HSE06 predicts that aluminum replacing tin in monoclinic Cu<sub>2</sub>CdSnSe<sub>3</sub>S (Cm) has a transition level ε(0/-1) measured from the VBM of 0.04 eV and a transition level ε(0/-1) measured down from the CBM of 0.70 eV.
r2SCAN with HSE06 band edges gives Ca on Ba's site in Ba2Ca(BO3)2 (C2/m) a transition level ε(+1/0) measured from the VBM of 0.95 eV, a transition level ε(+1/0) measured down from the CBM of 4.94 eV, a transition level ε(0/-2) measured from the VBM of 5.38 eV and a transition level ε(0/-2) measured down from the CBM of 0.52 eV.
HSE06 predicts that an oxygen-site vacancy in tetragonal praseodymium oxytelluride (I4/mmm) (remark: further charges may be stable; 4f levels left out) has a transition level ε(+2/+1) measured from the VBM of 0.71 eV, a transition level ε(+2/+1) measured down from the CBM of 1.65 eV, a transition level ε(+1/0) measured from the VBM of 1.64 eV and a transition level ε(+1/0) measured down from the CBM of 0.72 eV.
HSE06 gives a hydrogen-site vacancy in monoclinic Pr<sub>2</sub>(HPO<sub>3</sub>)<sub>3</sub>·H<sub>2</sub>O (P2<sub>1</sub>/c) (Wyck. 4e, frac. coords [0.14, 0.75, 0.33]) (remark: 4f levels left out) a transition level ε(+1/0) measured from the VBM of 2.83 eV, a transition level ε(+1/0) measured down from the CBM of 4.60 eV, a transition level ε(0/-1) measured from the VBM of 3.90 eV and a transition level ε(0/-1) measured down from the CBM of 3.53 eV.
HSE06 predicts that the nitrogen self-interstitial in orthorhombic ordered Sc<sub>0.5</sub>Al<sub>0.5</sub>N (Pmc2<sub>1</sub>) has a transition level ε(-1/-3) measured from the VBM of 3.69 eV and a transition level ε(-1/-3) measured down from the CBM of 0.53 eV.
r2SCAN+rVV10 with HSE06 band edges predicts that a thallium-site vacancy in cubic Tl<sub>3</sub>VSe<sub>4</sub> (I-43m) (remark: further charges may be stable) has a transition level ε(0/-1) measured from the VBM of 0.26 eV and a transition level ε(0/-1) measured down from the CBM of 2.04 eV.
r2SCAN+rVV10 with HSE06 band edges gives an arsenic-site vacancy in orthorhombic Ca<sub>2</sub>MgAs<sub>2</sub> (Cmc2<sub>1</sub>) (4a site at (0, 0.18, 0.75)) a transition level ε(+2/+1) measured from the VBM of 0.30 eV, a transition level ε(+2/+1) measured down from the CBM of 1.59 eV, a transition level ε(+1/0) measured from the VBM of 1.67 eV, a transition level ε(+1/0) measured down from the CBM of 0.23 eV, a transition level ε(0/-1) measured from the VBM of 1.89 eV and a transition level ε(0/-1) measured down from the CBM of 0.01 eV.
r2SCAN with HSE06 band edges gives F on O's site in AgAsTeO6 (P-31c) (remark: further charges may be stable) a transition level ε(+1/-1) measured from the VBM of 1.63 eV and a transition level ε(+1/-1) measured down from the CBM of 0.48 eV.
DD-RSH-CAM gives interstitial O in In2O3 (Pbcn) a transition level ε(+2/0) measured from the VBM of 1.56 eV and a transition level ε(+2/0) measured down from the CBM of 1.81 eV.
r2SCAN+rVV10 with HSE06 band edges gives a fluorine-site vacancy in orthorhombic titanium tetrafluoride (Pnma) (direct coordinates 0.3 0.25 0.42, Wyckoff symbol 4c) (remark: further charges may be stable) a transition level ε(+1/0) measured from the VBM of 5.13 eV and a transition level ε(+1/0) measured down from the CBM of 1.33 eV.
r2SCAN+rVV10 with HSE06 band edges predicts that an antimony-site vacancy in rhombohedral HgGa<sub>4</sub>Sb<sub>4</sub>Te (R3m) (3a site at (0, 0, 0.05)) (remark: further charges may be stable) has a transition level ε(0/-1) measured from the VBM of 0.09 eV and a transition level ε(0/-1) measured down from the CBM of 0.48 eV.
HSE06 predicts that a phosphorus-site vacancy in monoclinic KSi<sub>2</sub>P<sub>3</sub> (C2/c) (at (0.15, 0.32, 0.82), Wyckoff 8f) has a transition level ε(+1/0) measured from the VBM of 0.67 eV, a transition level ε(+1/0) measured down from the CBM of 1.02 eV, a transition level ε(0/-1) measured from the VBM of 1.09 eV and a transition level ε(0/-1) measured down from the CBM of 0.59 eV.